Computed values

polar orthorhombic HfO₂ [Pca2₁, orthorhombic], F_O-Hᵢ pair, charge -1, spin 1/2, on the O site with 3 Hf at a mean 2.10 Å, about C1 symmetry, nucleus: Hf with 6 O at 2.10 to 2.41 Å, 1 F at 2.13 Å and 1 H at 2.19 Å, 3.52 Å from the atom with the most spin
functional: HSE06
remark: hardly checked against measurements for such a metal; this charge is never the stable one; the electron may be partly the host's own; the orbital term is left out, and may be large; the isotropic part lacks core polarization
¹⁷⁷Hf HFC principal value Aii (lowest in magnitude): 61.7 MHz
¹⁷⁷Hf HFC principal value Aii (second largest in magnitude): 68.7 MHz
¹⁷⁷Hf HFC principal value Aii (greatest in magnitude): 85.4 MHz